Q: What does r2SCAN meta-GGA give for Ge1 Pt1 Sc2 in P2_1/m?
A: The nearest neighbours (Pt–Ge) is 2.70 Å and the nearest neighbours (Sc–Pt) is 2.76 Å.